## B3N6NaPbSr3 (space group R-3m)
PBEsol results
remark: doubtful: the cell and its end members may not have kept one structure
mixing energy relative to NaSr4B3N6 and NaPb4B3N6 in the Im-3m structure: -9.704 meV/atom